Simulation summary

## diniobium carbide [Pnma, orthorhombic], uniaxial strain ε = +1.6% along [010]
vdW-DF-cx results
volume: 14.0 Å³/atom

## GeSb2Se2Te2 [R3m], +0.8% biaxial strain in the (0001) plane
rev-vdW-DF2 results
energy relative to the unstrained cell: 0.848 meV/atom
mean in-plane stress, positive in tension: 0.599 GPa

## NaKGeF6 [F-43m, cubic]
DFT (PBE) results
shear modulus (Hill average): 16.71 GPa
Young's modulus (Hill average): 42.84 GPa
elastic constant C11: 61.74 GPa
elastic constant C12: 18.19 GPa
elastic constant C44: 13.98 GPa

## ordered W0.25Mo0.75SSe [Cm, monoclinic], uniaxial strain ε = +1.5% along [001]
MACE-MPA-0+D3(BJ) (machine-learned potential) results
energy relative to the unstrained cell: 1.921 meV/atom
uniaxial stress, positive in tension: 2.078 GPa

## ordered Sn0.5Ge0.5O [Cm, monoclinic]
HSE06@PBE results
calculated band gap: 2.42 eV

## AlSc2N3 [P-3m1, trigonal], uniaxial strain ε = +0.8% along [0001]
CHGNet 0.3.0+D3(BJ) (machine-learned potential) results
volume: 10.2 Å³/atom

## magnesium metasilicate [Cm, monoclinic]
DFT (PBEsol) results
remark: doubtful
lattice constant a: 12.18 Å
lattice constant c: 5.988 Å

## ordered Zr0.5Ti0.5N [P4/mmm, tetragonal], under biaxial strain of +0.5% in the (110) plane
SCAN results
density of states within about 0.2 eV of the Fermi level: 0.402 states/eV per atom
mean Fermi velocity: 7.568 10⁵ m/s

## Al2Cr2Cs2O7 [Imm2, orthorhombic]
PBE+U results
volume: 19.4 Å³/atom

## ordered Ga0.8Al0.2N [R3m, rhombohedral], [1-100]–[0001] shear strain: +3.38%
SevenNet-0+D3(BJ) (machine-learned potential) results
energy relative to the unstrained cell: 3.088 meV/atom
shear stress: 2.576 GPa

## ZrSeTe, two-dimensional structure, in the MoSeTe lattice
DFT (PBE) results
lowest optical phonon at the zone centre (negative if imaginary): 51.09 cm⁻¹

## zinc silicon nitride [R3m, rhombohedral]
r2SCAN meta-GGA results
volume: 10.5 Å³/atom

## NiCoMn2 [Pmmm, orthorhombic]
r2SCAN meta-GGA results
largest spin moment on one atom: 3.314 μB

## TiNb2Ta2N5 [C2/m, monoclinic]
DFT (PBEsol) results
mean distance from the Ti site to its 6 nearest neighbours: 2.139 Å

## purple gold (AuAl2)
WC results
density of states within about 0.2 eV of the Fermi level: 0.303 states/eV per atom
mean Fermi velocity: 10.94 10⁵ m/s

## TiCsICl2 [P4/mmm, tetragonal]
DFT (PBEsol) results
density of states within about 0.2 eV of the Fermi level: 0.754 states/eV per atom
spin polarisation near the Fermi level: 100 %
largest spin moment on one atom: 1.556 μB